Within HSE06, Co$_{2}$ZnSn [Fm$\bar{3}$m] (+2.4% biaxial strain in the (110) plane) is found to have a density of states within about 0.2 eV of the Fermi level of 0.476 states/eV per atom, a spin polarisation near the Fermi level of -60.38 % and a largest spin moment on one atom of 1.838 μB.

Within AM05, LaCo$_{2}$Al$_{2}$B [P4/mmm] is found to have a density of states within about 0.2 eV of the Fermi level of 0.625 states/eV per atom, a spin polarisation near the Fermi level of 8.02 % and a largest spin moment on one atom of 0.568 μB.